the gas-phase ion-pair formation e⁻ + POI → PI⁺ + O⁻ + e⁻; r2SCAN-D4//ωB97X-D3(BJ) (remark: not checked against measurements); 0 K thermochemical threshold energy: 13.45 eV
amorphous InGaZnO4 (cooled at 3 K/ps), O atom (bonded to 2 Ga and 1 Zn; 3.08 Å from the defect) at an O vacancy (charge +2; the missing O was bonded to 1 In, 2 Ga and 1 Zn; nearest metals In at 2.2 Å, Zn at 2.4 Å, Ga at 2.5 Å, Ga at 2.8 Å and In at 3.1 Å); r2SCAN (remark: not checked against measurements; a learned potential made the glass; without the cell's charged background, about 0.2 eV higher per unit of positive charge; with the core hole its sign may differ); O 1s binding energy shift in the initial-state approximation, relative to the O mean in the pristine film: 0.42 eV; initial-state oxygen 1s core-electron binding energy minus that of the same atom without the defect: 0.04 eV
gaseous GaBrI, name: bromoiodogallium; ωB97M-V//ωB97X-D3(BJ) (remark: not checked against measurements); ionization energy without geometry relaxation: 8.55 eV; IP_ad: 7.61 eV; EA_adiab: 3.19 eV
gas-phase dissociation GeMeBr3 → GeBr3 + CH3; PBE0-D3(BJ)//ωB97X-D3(BJ) (remark: not checked against measurements); ΔE_diss(0 K): 3.07 eV
TiAl3 (#139), B bound to the Al vacancy, lowest-energy Al site; RPBE on rescaled r2SCAN geometries (remark: not checked against measurements); log10 of the vacancy concentration per host atom required to trap 50% of the B at 100 °C: -22.7; log10 of the vacancy concentration per host atom required to trap 50% of the B at 400 °C: -13.2; log10 of the vacancy concentration per host atom required to trap 50% of the B at 800 °C: -8.8
freestanding (0001)-oriented film of wurtzite ZnO (P63mc, 2 cation layers thick), 2×2 cell, with 1 × (O²⁻ added on the positive face and O²⁻ taken off on the negative face) per 36 Å² cell, faces named by its polarization as cut; LDA on r2SCAN+rVV10 geometries (remark: not checked against measurements; the film left that phase as it relaxed, and what it became depends on the search; the phase may yet survive in DFT; rough, as the bare film leaves this phase); reaction energy per pair of charges placed on the surfaces, relative to the clean slab (negative if favourable): 0.106 eV
Al + Cs system (two neutral atoms in free space), lowest electronic state obtained, classical binary collision, repulsive part of the potential only, energy in the centre-of-mass frame; scalar-relativistic Hartree-Fock (remark: not checked against measurements); elastic momentum-transfer cross section Qm at 100 eV: 4.69 Å²; elastic momentum-transfer cross section Qm at 300 eV: 2.56 Å²; elastic momentum-transfer cross section Qm at 1000 eV: 1.26 Å²; elastic momentum-transfer cross section Qm at 3000 eV: 0.587 Å²
butanal adsorbed on Ru(0001), with a quarter layer of O in hcp hollows (2×2), coverage 0.99 per nm², intact; vdW-DF2; shortest interfacial C-Ru bond, adsorbate C to substrate Ru: 2.23 angstrom
oxygen vacancy complexed with nitrogen in the vicinity of the interface of amorphous Al2O3 with bixbyite-type In2O3(001), depth in a-Al2O3 = 1.2 Å, relative to interface 1; HSE06 (remark: one site in one model); total spin magnetization in charge state 0: 1 μ_B; shortest bond length of the N atom, to Al, charge state 0: 1.88 angstrom; partial charge of the nitrogen atom from intrinsic atomic orbitals, charge state 0: -0.74 e; Hirshfeld spin moment of the N atom carrying the most spin, charge state 0: 0.79 μ_B
amorphous In-Ga-Zn oxide (In:Ga:Zn = 5:1:3), In atom (bonded to 6 O; 3.91 Å from the defect) at an O vacancy holding one H (charge -1; as H on metal; the missing O was bonded to 2 In, 1 Ga and 1 Zn; nearest metals Ga at 2.0 Å, In at 2.2 Å, In at 2.2 Å, Zn at 2.3 Å and In at 3.4 Å); r2SCAN (remark: not checked against measurements; a learned potential made the glass; it may ionize in a larger cell; metals trap two of the electrons, and in HSE06 such forms are almost never as stable as charge +1; without the cell's charged background, about 0.2 eV higher per unit of positive charge; with the core hole its sign may differ); In 1s binding energy shift in the initial-state approximation, relative to the In mean in the pristine film: -0.15 eV; initial-state indium 1s core-electron binding energy minus that of the same atom without the defect: -0.02 eV
hydrogen-covered (000-1) surface of 4H-SiC, neutral P atom on C's site, lateral cell size 0.98 nm²; HSE06-D3(BJ)//r2SCAN+rVV10 (remark: r2SCAN+rVV10 missed its lab check; a state is metallic, and so sensitive to the k-mesh; its electronic state is in doubt); segregation energy from the fifth atomic layer to the top atomic layer (negative if favourable): -0.68 eV; segregation energy from the fifth atomic layer to the third atomic layer (negative if favourable): -0.16 eV; segregation energy from the fifth atomic layer to the top atomic layer, with that site's H gone to the gas as ½ H2 (negative if favourable): -2.56 eV
dissociation of adsorbed Ni(CH2CHCH2) into Ni(CH2CCH2)* and H* on Si-terminated NiSi2(111); harmonic transition-state theory on rev-vdW-DF2 (remark: this method missed its lab check on barriers; the barrier may be too low, as DFT didn't follow the whole path); log10 of the rate constant of the forward reaction in s⁻¹ at 200 °C: -3.0; log10 of the rate constant of the forward reaction in s⁻¹ at 300 °C: -0.1; log10 of the rate constant of the forward reaction in s⁻¹ at 400 °C: 2.0; log10 kb (s⁻¹ per site, unit coverages) at 300 °C: 6.1
HfZrO4 (Pc), Si on Hf's site, polar orthorhombic phase, Hf and Zr in alternate (001) planes, charge +1, spin 1/2, about C1 symmetry, nucleus: O with 2 Hf at 2.08 to 2.16 Å, 1 Zr at 2.21 Å and 1 O at 2.31 Å, 2.31 Å from the atom with the most spin; HSE06; oxygen-17 hyperfine interaction tensor eigenvalue closest to zero: -5.29 MHz; ¹⁷O A-tensor eigenvalue of intermediate magnitude: -6.22 MHz; oxygen-17 hyperfine interaction tensor eigenvalue farthest from zero: -135 MHz; A_iso^core(¹⁷O): 37.1 MHz
an isolated pair of neutral Hf and Pb atoms, lowest electronic state found, positive if the Pb end is positive; scalar-relativistic r2SCAN; net electric dipole at a pair distance of 1.6 Å: -2.60 D; net electric dipole at a pair distance of 1.8 Å: -1.60 D; net electric dipole at a pair distance of 2 Å: -1.40 D; net electric dipole at a pair distance of 2.2 Å: -1.92 D; net electric dipole at a pair distance of 2.4 Å: -2.36 D
gas-phase dissociative ionization e⁻ + PGMEA → CH3OCH2CHCH3 + OAc⁺ (rearranged) + 2 e⁻, parent molecule: 1-methoxy-2-propyl acetate; B2GP-PLYP-D3(BJ)//ωB97X-D3(BJ) (remark: this method's mean absolute error is over its lab check's limit); 0 K thermochemical threshold energy: 11.36 eV
Fe_1 on clean TiN(100); r2SCAN+rVV10 (remark: this method missed its lab check on barriers); minimum activation energy for surface diffusion by hopping: 0.591 eV